r2SCAN predicts that a zinc-on-aluminum substitution in In2AlSb3 (space group #36) (site fraction 1/4) (remark: doubtful: it includes the strain energy of another functional's geometry) has a substitutional energy of 0.06 eV.
SG4 gives a beryllium-on-silicon substitution (next to 4 Hf and 4 Si) in hafnium disilicide (space group #15) (site fraction 1/20) a DOS near EF (about ±0.4 eV) of 0.206 states/eV per atom.
r2SCAN+D3(BJ) predicts that a two-dimensional crystal of zinc metastannate (space group #160) (2L) (remark: doubtful) has a work function of 5.32 eV.
PBEsol gives a (100)-oriented surface of CdHgZn3Se5 (space group #44) (t_film = 8.2 Å) an electron affinity χ of 4.28 eV.
PBEsol gives a (010) surface slab of TiNi5 (~10 Å thick, outermost Ni replaced by Cu) a DOS near EF (about ±0.2 eV) of 0.836 states/eV per atom.
r2SCAN+rVV10 gives a (111)-oriented surface of tricopper silicide (space group #221) (t_film = 10.4 Å) a DOS near EF (about ±0.2 eV) of 0.353 states/eV per atom.
PBEsol gives a neutral hafnium-on-indium antisite defect in Hf6PtIn2 (space group #189) (pure-element reservoirs, 27-atom supercell) an E_f of 0.71 eV.
rVV10 predicts that a sheet of HfTeSe4 (space group P2/m) (4 layers) has an electron affinity χ of 4.89 eV.
HSE06 predicts that Zr2Nb2C3 (space group #12) has a calculated energy band gap of 0.00 eV.
PBEsol gives a (10-10) surface slab of ScInTe2 (ca. 11 Å thick, in the ordered crystal's own setting) a calculated energy band gap of 0.00 eV.
LDA gives the (100) surface of YScGa (space group P4/nmm) (10.6 Å film) (remark: doubtful: it includes the strain energy of another functional's geometry) a surface energy per unit area of 1.42 J m⁻².
TM gives Cs2K2HgSb2 (space group #166) (remark: doubtful: it includes the strain energy of another functional's geometry) a formation enthalpy of -0.40 eV atom⁻¹.
HSE03 gives Ti2WSi2 (space group P4/mbm) a bulk modulus of 198 GPa.
r2SCAN+D3(BJ) predicts that W2Mo3S9Se (space group #8) has a mh* (harmonic average over directions) of 0.713 m0.
GFN1-xTB (tight binding) predicts that a two-dimensional crystal of titanium(IV) sulfide has a calculated largest gap near EF of 0.509 eV and a calculated electronic gap between occupied and empty levels of 0.509 eV.
PBEsol gives a (110)-oriented surface of MgYPt2 (space group #123) (t_film = 7.3 Å) (remark: doubtful) a DOS near EF (about ±0.2 eV) of 0.301 states/eV per atom.